Calculated properties

TaMoSSe3 (P3m1), P substituting for Se (site 2 of 3), 16.7% P by LDA => D(E) averaged from about 0.4 eV below to about 0.4 eV above EF 0.418 states/eV per atom
Nb2CN (P4/mmm) by SCAN => D(E) averaged from about 0.4 eV below to about 0.4 eV above EF 0.431 states/eV per atom
tetragonal ZrGa3 (#139), substitutional tantalum on the zirconium site (Ta_Zr), 1-in-9 replacement by r2SCAN => D(E) averaged from about 0.4 eV below to about 0.4 eV above EF 0.254 states/eV per atom
MgCuAl4O8 (F-43m), neutral Al vacancy, 28-atom cell by PBEsol (remark: doubtful) => D(E) averaged from about 0.4 eV below to about 0.4 eV above EF 0.391 states/eV per atom, spin polarization around the Fermi energy -18.28 %, total magnetic moment per cell 3.235 μB
monoclinic CoPtGeSi (#6), substitutional gallium on the silicon site (Ga_Si) (site 1 of 2), Ga doping level: 12.5% by PBE => D(E) averaged from about 0.4 eV below to about 0.4 eV above EF 0.348 states/eV per atom
trigonal MgCo6Si4Ge2 (#156) by LDA => D(E) averaged from about 0.4 eV below to about 0.4 eV above EF 0.510 states/eV per atom
monoclinic Ta3Nb2C5 (#12), neutral antisite tantalum on the niobium sublattice (Ta_Nb), 30 atoms/cell by PBE => D(E) averaged from about 0.4 eV below to about 0.4 eV above EF 0.320 states/eV per atom
hexagonal iron monotelluride(11-20) slab, 8.0 Å thick film by r2SCAN => D(E) averaged from about 0.4 eV below to about 0.4 eV above EF 0.851 states/eV per atom, spin polarization around the Fermi energy -38.81 %, maximum local spin moment 2.558 μB
tetragonal RuPd2NiGe2 (#115), neutral missing germanium atom (v_Ge), 24 atoms/cell by PBE => D(E) averaged from about 0.4 eV below to about 0.4 eV above EF 0.705 states/eV per atom
rocksalt zirconium(III) nitride (#225), substitutional carbon on the nitrogen site (C_N), 1-in-16 replacement by PBEsol => D(E) averaged from about 0.4 eV below to about 0.4 eV above EF 0.319 states/eV per atom
L21 MnCo2Ge by vdW-DF-C09 => D(E) averaged from about 0.4 eV below to about 0.4 eV above EF 0.446 states/eV per atom, maximum local spin moment 2.948 μB; vs measured: ordered moment 3.6 μB (L21, for Mn)
rutile ruthenium oxide, substitutional aluminum on the ruthenium site (Al_Ru), 1-in-8 replacement by r2SCAN => D(E) averaged from about 0.4 eV below to about 0.4 eV above EF 0.590 states/eV per atom
monoclinic AuSn2In2 (#5), substitutional silver on the gold site (Ag_Au) (site 1 of 2), 1-in-6 replacement by LDA => D(E) averaged from about 0.4 eV below to about 0.4 eV above EF 0.415 states/eV per atom
Au (Fm-3m), Ag substituting for Au, 1 in 27 by r2SCAN+D4 (remark: doubtful) => D(E) averaged from about 0.4 eV below to about 0.4 eV above EF 0.327 states/eV per atom
trigonal Hf2ZrCN2 (#156), neutral nitrogen self-interstitial (N_i), 24 atoms/cell by PBE => D(E) averaged from about 0.4 eV below to about 0.4 eV above EF 0.223 states/eV per atom
RhAl2 (P4/mmm), neutral N interstitial, 24-atom cell by r2SCAN => D(E) averaged from about 0.4 eV below to about 0.4 eV above EF 0.272 states/eV per atom
D024 ThPd3 by optB88-vdW => D(E) averaged from about 0.4 eV below to about 0.4 eV above EF 0.229 states/eV per atom
MgYAg (P31m) by r2SCAN+D3(BJ)-ATM => D(E) averaged from about 0.4 eV below to about 0.4 eV above EF 0.798 states/eV per atom
FeAl2B6 (R-3m), Ge substituting for Al, 6.25% Ge by PBE => D(E) averaged from about 0.4 eV below to about 0.4 eV above EF 0.211 states/eV per atom, spin polarization around the Fermi energy 30.71 %, total magnetic moment per cell 14.71 μB, maximum local spin moment 1.760 μB
tetragonal HfTiNbN3 (#107), neutral antisite niobium on the titanium sublattice (Nb_Ti), 30 atoms/cell by PBEsol => D(E) averaged from about 0.4 eV below to about 0.4 eV above EF 0.352 states/eV per atom
PdAu (R-3m), neutral Au vacancy, 32-atom cell by PBE => D(E) averaged from about 0.4 eV below to about 0.4 eV above EF 0.733 states/eV per atom
trigonal Ru2Co3AgAl6 (#164), substitutional cadmium on the aluminum site (Cd_Al) (next to 3 Ag, 6 Al, 4 Co and 1 Ru), Cd doping level: 5.56% by WC => D(E) averaged from about 0.4 eV below to about 0.4 eV above EF 0.554 states/eV per atom, spin polarization around the Fermi energy -1.23 %, total magnetic moment per cell 0.761 μB, maximum local spin moment 0.136 μB
tetragonal Cu2OSe (#115) by PBE => D(E) averaged from about 0.4 eV below to about 0.4 eV above EF 0.419 states/eV per atom, G_VRH 9.79 GPa, VRH Young's modulus 28.37 GPa, stiffness matrix element C11 114.9 GPa, stiffness matrix element C12 57.21 GPa, stiffness matrix element C13 85.39 GPa
A15 V3Ge (Pm-3n), Ga substituting for Ge, 1 in 8 by r2SCAN => D(E) averaged from about 0.4 eV below to about 0.4 eV above EF 1.222 states/eV per atom
trigonal CrHf2CN2 (#156), substitutional lead on the hafnium site (Pb_Hf) (next to 3 C and 3 N), Pb doping level: 25% by AM05 => D(E) averaged from about 0.4 eV below to about 0.4 eV above EF 0.312 states/eV per atom, spin polarization around the Fermi energy 24.77 %, total magnetic moment per cell 4.508 μB, maximum local spin moment 2.257 μB
Li3Au (Fm-3m) by PBEsol => D(E) averaged from about 0.4 eV below to about 0.4 eV above EF 0.328 states/eV per atom
tetragonal Bi2O2Te (bismuth oxytelluride) (#139), substitutional phosphorus on the oxygen site (P_O), P doping level: 5.56% by PBEsol (remark: doubtful) => D(E) averaged from about 0.4 eV below to about 0.4 eV above EF 0.129 states/eV per atom
4H-barium ruthenium trioxide (#194) by PBEsol (remark: doubtful) => D(E) averaged from about 0.4 eV below to about 0.4 eV above EF 0.598 states/eV per atom
tetragonal LaRhGe3 (#107), substitutional tin on the germanium site (Sn_Ge) (4-fold site), 1-in-15 replacement by PBEsol => D(E) averaged from about 0.4 eV below to about 0.4 eV above EF 0.322 states/eV per atom
AgO (P42/mmc), under -0.8% of biaxial strain in the (001) plane by PBE (remark: doubtful: the average over energy may be far from the value at the Fermi level itself, and can even change the other way) => D(E) averaged from about 0.4 eV below to about 0.4 eV above EF 0.527 states/eV per atom
orthorhombic TaNbCN (#25), neutral missing nitrogen atom (v_N), 32 atoms/cell by PBEsol => D(E) averaged from about 0.4 eV below to about 0.4 eV above EF 0.489 states/eV per atom
orthorhombic Hf2TaNbN4 (#25) by r2SCAN => D(E) averaged from about 0.4 eV below to about 0.4 eV above EF 0.305 states/eV per atom